First-principles data

At the SCAN+rVV10 level, intermetallic Ir4AgGa3 [P4/mmm] shows a R(589 nm) of 46.98 %, a refractive index at 589 nm of 3.159, an absorption index k at 589 nm of 2.556, a refractive index at 193 nm of 2.315 and an absorption index k at 193 nm of 2.008.
According to SCAN, tin molybdenum selenide (SnMoSe4) [Cm] has a R(589 nm) of 41.77 %, a refractive index at 589 nm of 2.807, an absorption index k at 589 nm of 2.189, a refractive index at 193 nm of 1.269 and an absorption index k at 193 nm of 2.399.
According to PBEsol, yttrium nickel indium silicide (Y2Ni4InSi3) [P-4m2] has a R(589 nm) of 47.52 %, a refractive index at 589 nm of 2.571, an absorption index k at 589 nm of 2.616, a refractive index at 193 nm of 1.686 and an absorption index k at 193 nm of 2.319.
According to LDA, HI [Fm-3m] (at 1.5 GPa) has a R(589 nm) of 68.81 %, a refractive index at 589 nm of 4.715, an absorption index k at 589 nm of 5.273, a refractive index at 193 nm of 1.964 and an absorption index k at 193 nm of 1.135.
According to PBEsol, copper zinc tin sulfide (Cu2ZnSnS4) [Ama2] has a R(589 nm) of 24.99 %, a refractive index at 589 nm of 2.769, an absorption index k at 589 nm of 0.749, a refractive index at 193 nm of 2.146 and an absorption index k at 193 nm of 2.111. Experimentally, Cu2ZnSnS4 (I-4) has a refractive index of 2.812 (at 619.9 nm, 300 K, spectroscopic ellipsometry).
According to r²SCAN, hafnium zirconium nickel arsenide (HfZr2Ni4As4) [Pm] has a R(589 nm) of 50.90 %, a refractive index at 589 nm of 3.607, an absorption index k at 589 nm of 2.856, a refractive index at 193 nm of 2.051 and an absorption index k at 193 nm of 2.006.
At the rev-vdW-DF2 level, SiS3 [P21/m] (at 1.5 GPa) shows a R(589 nm) of 37.71 %, a refractive index at 589 nm of 2.608, an absorption index k at 589 nm of 1.931, a refractive index at 193 nm of 2.266 and an absorption index k at 193 nm of 2.338.
At the r2SCAN-L level, intermetallic MnAu5 [Pmmn] (spins ferromagnetic) shows a R(589 nm) of 53.24 %, a refractive index at 589 nm of 2.252, an absorption index k at 589 nm of 2.948, a refractive index at 193 nm of 1.414 and an absorption index k at 193 nm of 1.479.
At the HSE06+BSE level, BaSiO3 [P212121] (+2.4% biaxial strain in the (001) plane) shows a R(589 nm) of 7.689 % and a refractive index at 589 nm of 1.767. As measured, unstrained BaSiO3 (P212121) has a refractive index of 1.67.
At the r²SCAN level, potassium palladium oxide (K2PdO2) [Cmc21] (remark: doubtful) shows a R(589 nm) of 15.13 % and an absorption index k at 589 nm of 0.018.
According to PBEsol, B4P2AsSb [P3m1] has a R(589 nm) of 30.54 %, a refractive index at 589 nm of 3.470, an absorption index k at 589 nm of 0.060, a refractive index at 193 nm of 1.994 and an absorption index k at 193 nm of 3.509.
According to r²SCAN, ScGeIO6 [P312] (on the lattice of ScPbIO6) has a R(589 nm) of 15.64 %, a refractive index at 589 nm of 2.309 and an absorption index k at 193 nm of 1.063.
At the r²SCAN level, lutetium osmium oxide (Lu2Os2O7) [Fd-3m] shows a R(589 nm) of 16.40 %, a refractive index at 589 nm of 2.359, an absorption index k at 589 nm of 0.070, a refractive index at 193 nm of 2.670 and an absorption index k at 193 nm of 0.776.
According to PBEsol, intermetallic Ti4AgAl5 [P4/mmm] has a R(589 nm) of 52.93 %, a refractive index at 589 nm of 3.312, an absorption index k at 589 nm of 3.091, a refractive index at 193 nm of 1.328 and an absorption index k at 193 nm of 2.653.
According to PBEsol, palladium platinum silver oxide (PdPt2AgO6) [Cmmm] (+1.6% biaxial strain in the (001) plane) has a R(589 nm) of 42.53 %, a refractive index at 589 nm of 3.779, an absorption index k at 589 nm of 1.862, a refractive index at 193 nm of 1.589 and an absorption index k at 193 nm of 1.448.
According to r²SCAN, barium iron lead sulfide (Ba2FePbS6) [P4/mmm] has a R(589 nm) of 39.96 %, an absorption index k at 589 nm of 1.959, a refractive index at 193 nm of 1.809 and an absorption index k at 193 nm of 1.481.
According to r²SCAN, intermetallic Lu2IrCo [P4/mmm] has a R(589 nm) of 47.63 %, a refractive index at 589 nm of 2.939, an absorption index k at 589 nm of 2.633, a refractive index at 193 nm of 1.689 and an absorption index k at 193 nm of 2.199.
At the r2SCAN+D3(BJ) level, ordered HgSe0.75S0.25 [P-1] (remark: doubtful: the cells may differ in a second way, such as a distortion that only some of them made, so their differences needn't come from the stated change) shows a R(589 nm) of 30.16 %.
At the LDA level, intermetallic Mg2Y3 [P4/mmm] (at 6 GPa) shows a R(589 nm) of 56.74 %, an absorption index k at 589 nm of 3.422 and an absorption index k at 193 nm of 1.673.
According to PBEsol, scandium copper nickel germanide (ScCuNiGe2) [I-4m2] (on the lattice of YCuNiGe2) has a R(589 nm) of 47.98 %, a refractive index at 589 nm of 3.039, an absorption index k at 589 nm of 2.656, a refractive index at 193 nm of 1.335 and an absorption index k at 193 nm of 2.486.
According to r²SCAN, intermetallic ZrPd5Ag2 [I4/mmm] has a R(589 nm) of 59.33 %, a refractive index at 589 nm of 4.054, an absorption index k at 589 nm of 3.785 and an absorption index k at 193 nm of 1.790.
At the r²SCAN level, Mo2Ni7 [C2/m] shows a R(589 nm) of 69.10 %, a refractive index at 589 nm of 3.356, a refractive index at 193 nm of 0.895 and an absorption index k at 193 nm of 1.984.
According to HSE06+BSE, YLuC3N6 [Cm] has a R(589 nm) of 14.19 % and a refractive index at 589 nm of 2.209.
At the LDA level, Ga2Co2RhIrHf2 [P-4m2] shows a R(589 nm) of 50.16 %, a refractive index at 589 nm of 4.034, an absorption index k at 589 nm of 2.653, a refractive index at 193 nm of 1.682 and an absorption index k at 193 nm of 2.349.
According to r²SCAN, vanadium germanide (VGe2) [Pnma] has a R(589 nm) of 47.63 %, a refractive index at 589 nm of 4.468, an absorption index k at 589 nm of 2.056, a refractive index at 193 nm of 1.431 and an absorption index k at 193 nm of 3.315.
At the r²SCAN level, PbGe2SSe2 [Imm2] (at 6 GPa) shows a R(589 nm) of 57.14 %, an absorption index k at 589 nm of 3.087, a refractive index at 193 nm of 0.991 and an absorption index k at 193 nm of 1.862.
According to mBEEF, lead tin oxide (PbSnO2) [Pmmn] has a R(589 nm) of 19.70 %, a refractive index at 589 nm of 2.444, an absorption index k at 589 nm of 0.560, a refractive index at 193 nm of 1.700 and an absorption index k at 193 nm of 1.398.
According to OFR2, Ta3SBr7 [Cm] (-1.5% uniaxial strain along [010]) has a R(589 nm) of 25.96 %, a refractive index at 589 nm of 3.039, an absorption index k at 589 nm of 0.325, a refractive index at 193 nm of 2.620 and an absorption index k at 193 nm of 1.372.
At the PBEsol level, intermetallic Pt2NiAl3 [Ibam] shows a R(589 nm) of 65.30 %, a refractive index at 589 nm of 2.639, an absorption index k at 589 nm of 4.144, a refractive index at 193 nm of 1.098 and an absorption index k at 193 nm of 1.823.
At the r²SCAN level, ZrSi2 [Cmcm] (+2.25% uniaxial strain along [100], other dimensions held) shows a R(589 nm) of 53.08 %, a refractive index at 589 nm of 4.308, an absorption index k at 589 nm of 2.924, a refractive index at 193 nm of 1.625 and an absorption index k at 193 nm of 2.974. Experimentally, unstrained ZrSi2 (Cmcm) has a refractive index of 3.544.
At the rev-vdW-DF2 level, hafnium tantalum platinum sulfide (HfTa2Pt2S10) [C2/m] (at 3 GPa) shows a R(589 nm) of 38.67 %, a refractive index at 589 nm of 3.218, an absorption index k at 589 nm of 1.788, a refractive index at 193 nm of 2.222 and an absorption index k at 193 nm of 1.655.
At the r²SCAN level, ScB3N4 [Amm2] (Imm2 order) shows a R(589 nm) of 19.06 %, a refractive index at 589 nm of 2.546, an absorption index k at 589 nm of 0.090 and a refractive index at 193 nm of 2.435.